DFT results

We ran DFT (PBEsol) on Cr3W3Ge2 (R32, rhombohedral) (in the unit cell of V3Cr3Ge2) and found that its electronic density of states near the Fermi level (within about 0.2 eV) is 0.549 states/eV per atom.
When ZrTiIr (Imma, orthorhombic) (+1% equibiaxial strain in (001)) is calculated with PET-MAD-S 1.6 (machine-learned potential), the E(ε) − E(0) is 1.996 meV/atom and the average in-plane normal stress (+ tensile, − compressive) is 1.812 GPa.
We ran r2SCAN meta-GGA on Hf3CdHg2Ga6 (C2/m, monoclinic) (at 12 GPa) and found that its electronic density of states near the Fermi level (within about 0.4 eV) is 0.269 states/eV per atom.
When Ca2Al3Ga5 (Amm2) is calculated with PET-OMAD-S (machine-learned potential) (remark: without LO-TO splitting), the highest Γ-point phonon frequency is 381 1/cm.
When V2Ta3Nb2C7 (R3m, rhombohedral) is calculated with r2SCAN meta-GGA, the volume is 11 Å³ per atom.
We ran r2SCAN meta-GGA on BaTeP2O8 (C2/m, monoclinic) and found that its volume is 15 Å³ per atom.
We ran HSE12s on Fe2Pt3Pd7 (C2/m, monoclinic) (+1.8% [010]/[100] shear strain) and found that its magnetic moment per atom is 0.9 μ_B/atom.
We ran DFT-LDA on C6H6INO (P21) (at 0.5 GPa) and found that its harmonic average of the effective mass of holes over crystal directions is 1.525 m_e.